Computed values

compound & case & functional & remark & μ_W in the PAW sphere at defect charge state q = 0 [Bohr magnetons] \\
\hline
alpha-bismuth telluride & tungsten on the bismuth site & r2SCAN+rVV10 & the spin is unsure & 2.37 \\